Compound	System	Theory	Remark	Result
Pt6 cluster adsorbed on graphene	lowest-energy structure found, unreacted with the surface	PBEsol	the same calculation in r2SCAN+rVV10 missed its lab check; a cluster changed between flat and heaped in this method; the flat form isn't level	energy per atom to break the cluster up completely into isolated adatoms on the surface 1.95 eV; single-atom removal energy, referenced to an isolated adatom on the surface 2.98 eV; formation energy per atom relative to the bulk metal 2.35 eV; binding energy relative to separate adsorbed clusters of 4 and 2 atoms (positive if bound) 4.26 eV; binding energy relative to separate adsorbed clusters of 3 and 3 atoms (positive if bound) 3.60 eV
Ag_2 cluster on the clean m-HfO₂(1̄11) surface	lowest-energy structure found, unreacted with the surface	r2SCAN+rVV10	this method missed its lab check	energy per atom to break the cluster up completely into isolated adatoms on the surface 0.85 eV; single-atom removal energy, referenced to an isolated adatom on the surface 1.69 eV; formation energy per atom relative to the bulk metal 1.34 eV; E_bind per atom, free-atom reference (positive = stable) 1.83 eV
3-atom titanium cluster on oxygen-covered Ru(0001) (1/4 monolayer, hcp hollows, 2×2)	lowest-energy isomer located, incl. any surface reaction	r2SCAN+rVV10	this method missed its lab check; it reacts with the surface, and a lower structure may well be missing; the slab's magnetism may be an artefact	energy per atom to break the cluster up completely into isolated adatoms on the surface 1.31 eV; formation energy per atom relative to the bulk metal -2.73 eV; E_bind per atom, free-atom reference (positive = stable) 7.61 eV
cluster of 4 Rh atoms on the bare RuO₂(110) surface	lowest-energy structure found, unreacted with the surface	PBEsol	the same calculation in r2SCAN+rVV10 missed its lab check; includes a change of the slab's own moment; the slab's magnetism may be an artefact; its magnetic state differs between methods	energy per atom to break the cluster up completely into isolated adatoms on the surface 1.11 eV; single-atom removal energy, referenced to an isolated adatom on the surface 2.02 eV
Ti_4/ML-WSe₂ (ML = monolayer)	lowest-energy structure found, unreacted with the surface	HSE06+D3(BJ)//r2SCAN+rVV10	the same calculation in r2SCAN+rVV10 missed its lab check	energy per atom to break the cluster up completely into isolated adatoms on the surface 1.03 eV; E_bind per atom, free-atom reference (positive = stable) 2.57 eV; binding energy relative to separate adsorbed clusters of 2 and 2 atoms (positive if bound) 2.34 eV
3-atom Pd cluster on the Cu(111) surface	lowest-energy structure found, unreacted with the surface	PBEsol	the same calculation in r2SCAN+rVV10 missed its lab check	energy per atom to break the cluster up completely into isolated adatoms on the surface 0.33 eV; single-atom removal energy, referenced to an isolated adatom on the surface 0.59 eV; formation energy per atom relative to the bulk metal 0.65 eV; E_bind per atom, free-atom reference (positive = stable) 3.80 eV
cluster of 6 Rh atoms on the bare TiN(100) surface	lowest-energy structure found, unreacted with the surface	r2SCAN+rVV10	this method missed its lab check; a larger cell may hold a lower, longer shape	energy per atom to break the cluster up completely into isolated adatoms on the surface 0.79 eV; single-atom removal energy, referenced to an isolated adatom on the surface 0.85 eV; formation energy per atom relative to the bulk metal 1.23 eV; E_bind per atom, free-atom reference (positive = stable) 4.55 eV; binding energy relative to separate adsorbed clusters of 4 and 2 atoms (positive if bound) 1.75 eV; binding energy relative to separate adsorbed clusters of 3 and 3 atoms (positive if bound) 1.81 eV
molybdenum cluster (3 atoms) on SiO₂ (α-cristobalite, (101) surface, 4.9 Si-CH₃ per nm²)	lowest-energy structure found, unreacted with the surface	PBEsol	the same calculation in r2SCAN+rVV10 missed its lab check; rests on an intact structure that is metastable against reacting with the surface	energy per atom to break the cluster up completely into isolated adatoms on the surface 2.62 eV; single-atom removal energy, referenced to an isolated adatom on the surface 3.17 eV; formation energy per atom relative to the bulk metal 4.38 eV; E_bind per atom, free-atom reference (positive = stable) 2.74 eV
W 6-mer on Si(111) with a complete CH₃ termination of one CH₃ on every top Si atom	lowest-energy structure found, unreacted with the surface	PBEsol	the same calculation in r2SCAN+rVV10 missed its lab check; rests on an intact structure that is metastable against reacting with the surface	energy per atom to break the cluster up completely into isolated adatoms on the surface 5.21 eV; single-atom removal energy, referenced to an isolated adatom on the surface 6.96 eV; binding energy relative to separate adsorbed clusters of 4 and 2 atoms (positive if bound) 8.44 eV; binding energy relative to separate adsorbed clusters of 3 and 3 atoms (positive if bound) 8.97 eV
Au_3 cluster on the clean distorted cubic TaN(100) surface	lowest-energy structure found, unreacted with the surface	RPBE	the same calculation in r2SCAN+rVV10 missed its lab check; a soft, vacancy-free slab, unlike the real crystal	energy per atom to break the cluster up completely into isolated adatoms on the surface 0.07 eV; single-atom removal energy, referenced to an isolated adatom on the surface 0.14 eV; formation energy per atom relative to the bulk metal 0.04 eV; E_bind per atom, free-atom reference (positive = stable) 2.41 eV
a 5-atom W cluster on bare tetragonal W2N(001), of the β-Mo2N type	lowest form found, unreacted with the surface	RPBE	the same calculation in r2SCAN+rVV10 missed its lab check; rests on an intact structure that is metastable against reacting with the surface; the surface is metastable, as it has a lower form	energy per atom to break the cluster up completely into isolated adatoms on the surface 0.91 eV; single-atom removal energy, referenced to an isolated adatom on the surface 1.60 eV; formation energy per atom relative to the bulk metal 1.58 eV; E_bind per atom, free-atom reference (positive = stable) 6.07 eV; binding energy relative to separate adsorbed clusters of 3 and 2 atoms (positive if bound) 2.46 eV
a 2-atom Ru cluster on Ag(111)	lowest form found, unreacted with the surface	r2SCAN+rVV10	this method missed its lab check	energy per atom to break the cluster up completely into isolated adatoms on the surface 0.86 eV; single-atom removal energy, referenced to an isolated adatom on the surface 1.73 eV; formation energy per atom relative to the bulk metal 3.13 eV; E_bind per atom, free-atom reference (positive = stable) 3.54 eV
a 3-atom W cluster on hydroxylated α-Al2O3(0001), with 15.3 bridging OH per nm²	lowest form found, unreacted with the surface	PBEsol	the same calculation in r2SCAN+rVV10 missed its lab check; rests on an intact structure that is metastable against reacting with the surface	energy per atom to break the cluster up completely into isolated adatoms on the surface 3.32 eV; formation energy per atom relative to the bulk metal 4.71 eV; E_bind per atom, free-atom reference (positive = stable) 4.44 eV
Ta_2/WC(0001)-W (clean surface, W-terminated)	lowest-energy structure found, unreacted with the surface	r2SCAN+rVV10	this method missed its lab check	energy per atom to break the cluster up completely into isolated adatoms on the surface 0.26 eV; single-atom removal energy, referenced to an isolated adatom on the surface 0.52 eV; formation energy per atom relative to the bulk metal 1.39 eV; E_bind per atom, free-atom reference (positive = stable) 6.92 eV
a 4-atom Co cluster on bare MgO(100)	lowest form found, unreacted with the surface	PBEsol	the same calculation in r2SCAN+rVV10 missed its lab check	energy per atom to break the cluster up completely into isolated adatoms on the surface 1.81 eV; single-atom removal energy, referenced to an isolated adatom on the surface 2.64 eV; formation energy per atom relative to the bulk metal 2.46 eV; E_bind per atom, free-atom reference (positive = stable) 3.36 eV; binding energy relative to separate adsorbed clusters of 2 and 2 atoms (positive if bound) 2.76 eV
cluster of 4 Ir atoms on the bare GaN(101̄0) surface	lowest-energy structure found, unreacted with the surface	r2SCAN+rVV10	this method missed its lab check; a larger cell may hold a lower, longer shape; the flat form isn't level	energy per atom to break the cluster up completely into isolated adatoms on the surface 1.48 eV; single-atom removal energy, referenced to an isolated adatom on the surface 1.80 eV; formation energy per atom relative to the bulk metal 2.32 eV; E_bind per atom, free-atom reference (positive = stable) 5.26 eV; binding energy relative to separate adsorbed clusters of 2 and 2 atoms (positive if bound) 1.85 eV